r2SCAN+rVV10//rev-vdW-DF2 run on the reaction Ru(CH2CHCHCH2)(CO)3* → Ru(CH2CHCHCH2)(CO)2* + CO* on Ru(0001) precovered with 7.5 NH per nm², 1.59 nm² cell (remark: the same calculation in rev-vdW-DF2 missed its lab check on clean surfaces' barriers; a ligand is bound by another atom than usual; the layer has a lower arrangement that the search missed) finished: forward activation barrier from the adsorbed reactant = 0.14 eV
RPBE//rev-vdW-DF2 run on breakdown of CH2N(CH)CH2 already adsorbed on platinum (111) into CH2NCH2* and CH* finished: forward activation barrier from the adsorbed reactant = 0.74 eV
optB88-vdW//rev-vdW-DF2 run on the reaction HfCp2(NH)* → HfCp2N* + H* on Hf/N-terminated HfN(100) (remark: the same calculation in rev-vdW-DF2 missed its lab check; an adsorbate's ring lies on the surface, and has nearly left its metal) finished: forward activation barrier from the adsorbed reactant = 1.85 eV
rev-vdW-DF2 run on acac dissociation from adsorbed Ir(acac)(CO)2 into Ir(CO)2* + acac* on B-precovered Ir(111) (23.0 B/nm²), 1.61 nm² cell, acac: acetylacetonate (remark: this method missed its lab check on clean surfaces' barriers; the layer has a lower arrangement that the search missed; the search may have missed a lower arrangement of the layer; DFT didn't follow the whole path) finished: forward activation barrier from the adsorbed reactant = 0.69 eV, transition-state energy relative to the gas-phase reactant = -1.94 eV, E_TS(covered) − E_TS(clean), both relative to the gas phase = -0.12 eV
optB88-vdW//rev-vdW-DF2 run on reaction RhCp(CO)2* → RhCp(CO)* + CO* on Rh(211) (remark: the same calculation in rev-vdW-DF2 missed its lab check; a bond is so stretched that an adsorbate may be little more than its pieces; the path may not begin at the reactant's pose; it probably has a faster way to split) finished: forward activation barrier from the adsorbed reactant = 0.16 eV
r2SCAN+rVV10//rev-vdW-DF2 run on reaction MoCp(CO)2(NO)* → Mo(cyclo[CCHCHCHCH])(CO)2(NO)* + H* on Mo(111) (remark: the same calculation in rev-vdW-DF2 missed its lab check; an adsorbate's ring lies on the surface, and has nearly left its metal; the barrier may be too low, as DFT didn't follow the whole path; it probably has a faster way to split) finished: forward activation barrier from the adsorbed reactant = 1.12 eV
optB88-vdW//rev-vdW-DF2 run on CH2CH(ads) → CH2(ads) + CH(ads) on mixed-terminated (Si/Ti) Ti5Si3(0001) (remark: the same calculation in rev-vdW-DF2 missed its lab check; the program warned about an electronic state) finished: forward activation barrier from the adsorbed reactant = 1.00 eV
RPBE//rev-vdW-DF2 run on Co(CO)3(NO)* → Co(CO)3* + NO* on the (110) face of CoAl, Al/Co-terminated, with 4.4 CO nm⁻² preadsorbed, supercell area of 0.91 nm² (remark: the saddle has no imaginary mode on a rigid slab) finished: forward activation barrier from the adsorbed reactant = 0.43 eV, transition-state energy relative to the gas-phase reactant = -0.10 eV